ZrTiGe₂ (P-6m2) (initial symmetry P-6m2) was studied in DFT-LDA, where its electronic density of states near the Fermi level (within about 0.2 eV) equals 0.205 states/eV per atom and its ⟨v_F⟩ equals 3.925 10⁵ m/s.
Within DFT (PBEsol), WMoN₂ (P-3m1) (biaxially strained by -1% in the (10-10) plane) is found to have a volume per atom of 10 Å^3/atom.